{"compound": "Al2Mg2CaN4", "space_group": "Cm", "system": "at 300 K", "method": "r2SCAN", "lattice component of thermal conductivity (κ_l) [W/m-K]": 13, "k_L (no isotope scattering) [W/m-K]": 13, "κ_ph with boundary scattering for 100 nm grains [W/m-K]": 8.6, "phonon thermal diffusivity D_ph [mm²/s]": 5.4, "isochoric volumetric heat capacity [MJ/(m³ K)]": 2.43, "heat-capacity-weighted anharmonic linewidth-to-frequency ratio in percent": 0.99}
{"compound": "CdSiP2", "space_group": "I-42d", "method": "r2SCAN", "effective LO phonon energy ħω_LO [meV]": 41}
{"compound": "AgAsO3", "space_group": "R-3", "method": "r2SCAN", "clamped-ion dielectric permittivity ε(∞)": 4.42, "ε_0 − ε_∞": 7.40, "index of refraction": 2.10, "optical anisotropy Δn": 0.014, "reflectance R (hν < E_g)": 0.126, "clamped-ion polarisability [Å³ per formula unit]": 7.58}
{"compound": "SnMnLaBaO6", "space_group": "Cm", "method": "r2SCAN+U and HSE06", "remark": "has imaginary modes", "clamped-ion dielectric permittivity ε(∞)": 4.66, "index of refraction": 2.16, "optical anisotropy Δn": 0.119, "reflectance R (hν < E_g)": 0.134, "clamped-ion polarisability [Å³ per formula unit]": 17.5, "maximum polar-mode LO frequency ω_LO [1/cm]": 715}
{"compound": "CoGeTeO6", "space_group": "P-31c", "method": "r2SCAN+U", "magnetic moment per atom [μ_B/atom]": 0.00}
{"compound": "SrRuVO6", "space_group": "P3", "method": "r2SCAN", "mean phonon frequency ⟨ω⟩ for Sr atoms [1/cm]": 121, "mean phonon frequency ⟨ω⟩ for Ru atoms [1/cm]": 249, "mean phonon frequency ⟨ω⟩ for V atoms [1/cm]": 312, "mean phonon frequency ⟨ω⟩ for O atoms [1/cm]": 435}
{"compound": "NiY2F8", "space_group": "C2/m", "method": "HSE06", "clamped-ion dielectric permittivity ε(∞)": 2.32, "index of refraction": 1.52, "optical anisotropy Δn": 0.047, "reflectance R (hν < E_g)": 0.043, "clamped-ion polarisability [Å³ per formula unit]": 10.4}
{"compound": "Sc4Se3S", "space_group": "Cmmm", "method": "r2SCAN", "superconducting gap parameter Δ [meV]": 0.29, "superconducting gap spread [%]": 76, "λ_L [nm]": 69, "SC coherence length (ξ) [nm]": 210, "γ (with electron-phonon mass enhancement) [mJ/(K² mol of formula units)]": 15, "N(E_F) for both spins [per eV per atom]": 0.50}
{"compound": "YRbCs2F6", "space_group": "Fm-3m", "system": "mobile holes (h⁺)", "method": "HSE06 + spin-orbit coupling", "thermoelectric power at 900 K and a carrier density of 1e+18 cm⁻³ [μV K⁻¹]": 932, "thermoelectric power at 900 K and a carrier density of 1e+19 cm⁻³ [μV K⁻¹]": 734, "thermoelectric power at 900 K and a carrier density of 1e+20 cm⁻³ [μV K⁻¹]": 536, "thermoelectric power at 900 K and a carrier density of 1e+21 cm⁻³ [μV K⁻¹]": 338}
{"compound": "Ag2BaSiTe2Se2", "space_group": "C2", "method": "r2SCAN+rVV10", "atomic volume [A^3/atom]": 28.5}
{"compound": "InIr2Nb2Sb", "space_group": "I-42d", "system": "at 600 K", "method": "r2SCAN", "frequency ω at which the normalized cumulative κ_L of 100 nm grains reaches 50% [1/cm]": 77, "frequency ω at which the normalized cumulative κ_L of 100 nm grains reaches 90% [1/cm]": 170}
{"compound": "InBiCa2O6", "space_group": "P21/c", "system": "at 300 K", "method": "r2SCAN", "lattice component of thermal conductivity (κ_l) [W/m-K]": 2.8, "k_L (no isotope scattering) [W/m-K]": 2.8, "κ_ph with boundary scattering for 100 nm grains [W/m-K]": 2.1, "phonon thermal diffusivity D_ph [mm²/s]": 1.1, "isochoric volumetric heat capacity [MJ/(m³ K)]": 2.56, "heat-capacity-weighted anharmonic linewidth-to-frequency ratio in percent": 4.4}